Computed values

## VWMo<sub>3</sub> (space group No. 63)
r2SCAN meta-GGA results
elastic stiffness C11: 423 GPa
elastic stiffness C12: 160 GPa
elastic stiffness C13: 216 GPa
elastic stiffness C22: 483 GPa
elastic stiffness C23: 160 GPa
elastic stiffness C33: 424 GPa